Calculated properties

Crystal	System	Method	Remark	Nonlocal correlation contribution to the adsorption energy (dispersion) [eV]
EtOH adsorbed on bare tetragonal SrTiO3(001), SrO-ended	coverage 0.83 per nm², reacted: split into C2H5O (on Sr) and H (on O), 1 O-H bond opened	r2SCAN+rVV10	the real surface's reconstruction is left out	-0.20